Calculated properties

HSE06 on r²SCAN geometries run on low-density a-InGaZnO4 (ρ = 5.53 g/cm³), 96 O atoms, quenched structure 7, no defects (remark: such values missed their lab check; a learned potential made the glass) finished: avg. ¹⁷O QCC magnitude (C_Q, all sites) = 3.99 MHz, average absolute ¹⁷O NQCC (C_Q) across the 53 sites bonded to 3 metal cations = 5.03 MHz, average absolute ¹⁷O NQCC (C_Q) across the 42 sites bonded to 4 metal cations = 2.64 MHz